Simulation summary

[Meep, on r2SCAN with the gap of HSE06] alpha-SnO (P4/nmm): extinction ratio of the wire-grid polariser at a wavelength of 248 nm = 42.2 dB, WGP transmittance at 248 nm = 43 %